formula & system & theory & remark & result \\
\hline
Zr(NEtMe)4 adsorbed on fluorinated bixbyite In2O3(111), with 3.4 bridging F per nm² & molecular adsorption, coverage 0.56 nm⁻² & r2SCAN+rVV10 & a bond of the surface opens & deformation energy of the surface 0.97 eV; deformation energy of the adsorbate 1.41 eV; interaction energy of the deformed adsorbate and surface -5.26 eV; nonlocal dispersion term of the adsorption energy -1.20 eV \\
TaCl$_5$ adsorbate on a bare m-HfO$_2$(001) slab & molecular adsorption, coverage 0.95 nm⁻² & r2SCAN+rVV10 & the surface is metastable, as it has a lower form; at best metastable, as a reacted form is lower in r2SCAN+rVV10 & deformation energy of the surface 1.53 eV; deformation energy of the adsorbate 1.25 eV; interaction energy of the deformed adsorbate and surface -6.32 eV; nonlocal dispersion term of the adsorption energy -0.77 eV; zero-point energy change on adsorption 0.03 eV; highest harmonic wavenumber of the adsorbate 397 cm-1 \\